Calculated properties

Crystal & Symmetry & System & Functional & Energy gap E$_{g}$ from HSE06 with a mixing parameter of 35% [eV] \\
\hline
FeIn$_{2}$GaTe$_{4}$ & C2, monoclinic & share: 35 & HSE06 with 35% exact exchange & 0.61 \\